Simulation summary

Formula & Space group & System & Method & Hole mass (harmonic mean over directions) [m_e] & Energy relative to the unstrained cell [meV/atom] & Mean in-plane stress, positive in tension [GPa] \\
\hline
WMoS4 & Pm & +1.5% biaxial strain in the (001) plane & rev-vdW-DF2 & 0.659 & 6.964 & 4.044 \\